DFT results

Compound; System; Method; Remark; A_iso(¹⁷O) [MHz]; ¹⁷O hyperfine principal value (smallest in magnitude) [MHz]; ¹⁷O HFC tensor principal value of intermediate magnitude [MHz]; Oxygen-17 principal hyperfine parameter A of largest magnitude [MHz]
amorphous Ga-Zn oxide (Ga:Zn = 1:5); "O atom (neighbours Ga at 1.82 Å (which has 3 O), Zn at 1.93 Å (4 O), Zn at 2.09 Å (4 O); 2.88 Å from the defect) at an O vacancy (charge +1; the missing O was bonded to 1 Ga and 3 Zn; nearest metals Ga at 1.7 Å, Zn at 1.9 Å, Zn at 2.2 Å, Zn at 2.7 Å and Zn at 3.3 Å)"; LAK on r²SCAN geometries; "not checked against measurements; a learned potential made the glass; the structure isn't a minimum in HSE06; this form is never the stable one in HSE06"; -30.3; -15.7; -16.1; -59.2
amorphous In-Ga-Zn oxide (In:Ga:Zn = 2:3:1); "O atom (neighbours Ga at 1.81 Å (which has 3 O), Ga at 1.87 Å (4 O), In at 2.25 Å (5 O); 2.86 Å from the defect) at an O vacancy (charge +1; the missing O was bonded to 2 Ga and 1 Zn; nearest metals Ga at 1.8 Å, Ga at 1.8 Å, Zn at 2.7 Å, Ga at 3.5 Å and Zn at 3.5 Å)"; DFT (r2SCAN); "not checked against measurements; a learned potential made the glass; this form is never the stable one in HSE06"; -21.7; -8.2; -8.4; -48.4
melt-quenched amorphous InGaZnO4 (quench rate 270 K/ps); "O atom (neighbours Ga at 2.07 Å (which has 5 O), In at 2.16 Å (6 O), In at 2.16 Å (6 O), In at 2.19 Å (4 O); 2.85 Å from the defect) at an O vacancy (charge +1; the missing O was bonded to 1 In and 2 Zn; nearest metals Zn at 1.7 Å, In at 1.9 Å, Zn at 2.3 Å, In at 3.3 Å and Zn at 3.3 Å)"; DFT (r2SCAN); "not checked against measurements; a learned potential made the glass; it may ionize in a larger cell; this form is never the stable one in HSE06"; -58.9; -50.5; -50.7; -75.6
amorphous indium gallium zinc oxide with an atomic ratio of In:Ga:Zn = 1:1:2; "O atom (neighbours Ga at 1.85 Å (which has 4 O), Zn at 1.90 Å (4 O), Zn at 1.93 Å (3 O); 2.53 Å from the defect) with the most spin in its sphere at an O vacancy holding two H (charge +1; as two H on metals; the missing O was bonded to 1 In and 3 Zn; nearest metals Zn at 1.8 Å, Zn at 2.1 Å, In at 2.1 Å, Zn at 2.6 Å and Zn at 3.5 Å)"; LAK on r²SCAN geometries; "a learned potential made the glass; this form is never the stable one in HSE06"; -35.5; -15.9; -15.9; -74.7